Computed values

Ta2TiCo9 (P-3m1)
functional: SevenNet-l3i5 (machine-learned potential)
average volume per atom: 12 Å³ per atom